Computed values

## MgTlVO4 (Pnma)
PBE+U results
V/N: 14.7 A^3/atom

## ordered In0.25Ga0.25Al0.5N (Cm)
GGA-PBE results
V/N: 12.2 A^3/atom